{"formula": "orthorhombic (Pca2_1) Hf0.5Zr0.5O2(001) ferroelectric capacitor with Mo(110) electrodes at zero bias", "case": "8 cation monolayers, ordered alloy, bcc Mo epitaxially strained to the film, abrupt interfaces, single domain, cubic fluorite reference for P, modified top interface (outermost cations all La, 1/2 O vacancies per outermost cation), P directed from the film into the top electrode", "xc": "PBEsol on r2SCAN+rVV10 geometries", "remark": "not checked against measurements", "change in electron barrier height at the top interface relative to the stoichiometric interface [eV]": 0.11}
{"formula": "a shorted capacitor of polar (Pca21) Hf0.5Zr0.5O2 (001) between W(110) electrodes", "case": "8 cation planes thick, ordered alloy, bcc W strained to fit the film, abrupt single-domain model, polarization counted from cubic fluorite, with 1/2 N added for each outermost cation at its top interface, polarized toward the top interface", "xc": "r2SCAN+rVV10", "remark": "not checked against measurements", "change in electron barrier height at the top interface relative to the stoichiometric interface [eV]": -0.06}